When Nb at the Σ5 (001) twist grain boundary in bcc Mo (one solute atom per 0.99 nm²) is calculated with RPBE (remark: only its sign in r2SCAN was checked against measurements), the Rice-Wang ΔW_sep per solute, no solute migration to a better surface site after cleavage (< 0 embrittling) is 0.02 eV.
We ran r²SCAN on N at the Mo(110)/α-quartz SiO₂(0001) coincidence interface with O-terminated SiO₂ (1 solute per 1.19 nm², 17:6 surface unit cell match, twist angle 4.7°, SiO₂ strain -0.9% and -4.3%) (remark: this method missed its lab check; an idealized interface, with no sites tried inside the SiO2; the partner has distorted; the conductor would break within itself first; the fracture surfaces are metastable; the bare oxygen-rich face may have a lower form) and found that its solute-induced change in the work of separation per solute atom in the Rice-Wang model, solute on the Mo side after fracture (negative = embrittling) is -1.35 eV and its segregation-induced change in ideal work of fracture per unit area, solute ending up on the Mo fracture surface is -0.18 J/m^2.
We ran GGA-PBEsol on S-for-Al substitution at the (211) twin boundary in θ-CuAl₂ (A = 0.74 nm² per solute) (remark: not checked against measurements) and found that its change in ideal work of separation per segregant atom, Rice-Wang thermodynamic model, segregant at its most favourable site on either fracture surface (negative if embrittling) is -1.53 eV.
When the fcc Cu Σ13 (431)[1̄11] symmetric tilt grain boundary containing Co (A = 0.98 nm² per solute) is calculated with r²SCAN (remark: only its sign was checked against measurements), the Rice-Wang ΔW_sep per solute, no solute migration to a better surface site after cleavage (< 0 embrittling) is 0.23 eV and the change in the Griffith work of interfacial separation due to the solute (solute left at the site where cleavage finds it) is 0.04 J/m^2.
We ran GGA-PBEsol on Mg substituting for Al at the Σ5 (210)[001] symmetric tilt grain boundary in L12 Al3Sc (one solute atom per 1.12 nm²) (remark: not checked against measurements) and found that its change in ideal work of separation per segregant atom, Rice-Wang thermodynamic model, segregant at its most favourable site on either fracture surface (negative if embrittling) is -0.43 eV.
When C substituting for Si at the coincidence interface of tetragonal MoSi2(110) with Si-terminated 3C-SiC(111) (1 solute per 0.71 nm², 4:9 surface unit cell match, twist angle 0.1°, SiC strain -2% and -2.3%) is calculated with r²SCAN (remark: this method missed its lab check; an idealized interface, with no sites tried inside the SiC; a lower, rearranged form isn't counted; may not be fully relaxed), the Rice-Wang embrittlement energy per solute atom, signed negative for embrittlers and positive for cohesion enhancers, solute ending up on the MoSi₂ fracture surface is 0.40 eV and the ΔW_sep (solute on the MoSi₂ fracture surface) is 0.09 J/m^2.
When Ta at the (10-13)[1-210] symmetric tilt grain boundary in hcp Ru (one solute atom per 0.67 nm²) is calculated with r²SCAN (remark: only its sign was checked against measurements; the host has moments that may be an artifact), the Rice-Wang ΔW_sep per solute, no solute migration to a better surface site after cleavage (< 0 embrittling) is 0.38 eV and the change in the Griffith work of interfacial separation due to the solute (solute left at the site where cleavage finds it) is 0.09 J/m^2.
When Ru-doped Σ5 (001) twist grain boundary in fcc Rh (A = 0.72 nm² per solute) is calculated with GGA-PBEsol (remark: only its sign in r2SCAN was checked against measurements), the change in ideal work of separation per segregant atom, Rice-Wang thermodynamic model, segregant at its most favourable site on either fracture surface (negative if embrittling) is -0.04 eV.
When interfacial Ti at coincident Mo(110)/3C-SiC(111) (Si-terminated) (1 solute per 0.84 nm², 6:5 surface unit cell match, twist angle 19.5°, SiC strain 2.3% and 0.2%) is calculated with r²SCAN (remark: this method missed its lab check; an idealized interface, with no sites tried inside the SiC; includes a transfer of charge that parted faces wouldn't have), the Rice-Wang embrittlement energy per solute atom, signed negative for embrittlers and positive for cohesion enhancers, solute ending up on the SiC fracture surface is 0.75 eV and the ΔW_sep (solute on the SiC fracture surface) is 0.14 J/m^2.
When titanium substituted for nickel at the (110) twin boundary in MnP-structured NiSi (A = 0.68 nm² per solute) is calculated with r²SCAN (remark: not checked against measurements; the fracture surfaces are metastable), the Rice-Wang ΔW_sep per solute, no solute migration to a better surface site after cleavage (< 0 embrittling) is -0.12 eV, the change in the Griffith work of interfacial separation due to the solute (solute left at the site where cleavage finds it) is -0.03 J/m^2 and the free-surface segregation energy ΔE_seg^FS in NiSi, relative to the solute on a substitutional bulk site, with the solute where cleavage leaves it (negative = segregation favored) is -0.83 eV.
We ran RPBE on grain-boundary O in fcc Ir, S11 (113)[11̄0] symmetric tilt boundary (A = 0.86 nm² per solute) (remark: only its sign in r2SCAN was checked against measurements) and found that its Rice-Wang ΔW_sep per solute, no solute migration to a better surface site after cleavage (< 0 embrittling) is -2.36 eV.
When Cl substituting for Cu at the coincidence interface of Al-terminated θ-CuAl2(001) with two sheets of graphene (one solute atom per 1.08 nm², matched at 3:20 surface cells, rotated by 15°, graphene strained by 3.5% and -0.4%) is calculated with rev-vdW-DF2 (remark: the same calculation in r2SCAN missed its lab check; an idealized interface, with no sites tried inside the graphene), the Rice-Wang embrittlement energy per solute atom, signed negative for embrittlers and positive for cohesion enhancers, solute ending up on the CuAl₂ fracture surface is -0.50 eV.
When Ni at the bcc W Σ9 (114)[11̄0] symmetric tilt GB (A = 0.85 nm² per solute) is calculated with GGA-PBEsol (remark: only its sign in r2SCAN was checked against measurements), the Rice-Wang ΔW_sep per solute, no solute migration to a better surface site after cleavage (< 0 embrittling) is -0.45 eV.
When S substituting for Si at the coincidence interface of C54 TiSi2(001) with Ru(0001) (one solute atom per 0.79 nm², matched at 1:3 surface cells, rotated by 29.9°, Ru strained by 2% and 1.4%, with a the shortest axis and c the longest) is calculated with GGA-PBEsol (remark: the same calculation in r2SCAN missed its lab check; an idealized interface, with no sites tried inside the Ru; the conductor would break within itself first), the Rice-Wang embrittlement energy per solute atom, signed negative for embrittlers and positive for cohesion enhancers, solute ending up on the TiSi₂ fracture surface is -0.88 eV.
We ran GGA-PBEsol on H at the coincidence interface of Rh(111) with β-Si3N4(0001) (one solute atom per 1.56 nm², matched at 25:3 surface cells, rotated by 30°, Si3N4 strained by 2% and 2%) (remark: the same calculation in r2SCAN missed its lab check; an idealized interface, with no sites tried inside the Si3N4) and found that its solute-induced change in the work of separation per solute atom in the Rice-Wang model, solute on the Rh side after fracture (negative = embrittling) is -0.19 eV.
When O at the coincidence interface of Rh(111) with Ta-terminated WC-type TaN(0001) (one solute atom per 1.00 nm², matched at 16:13 surface cells, rotated by 13.9°, TaN strained by 1.5% and 1.5%) is calculated with GGA-PBEsol (remark: the same calculation in r2SCAN missed its lab check; an idealized interface, with no sites tried inside the TaN; the conductor would break within itself first), the Rice-Wang embrittlement energy per solute atom, signed negative for embrittlers and positive for cohesion enhancers, solute ending up on the TaN fracture surface is -3.23 eV.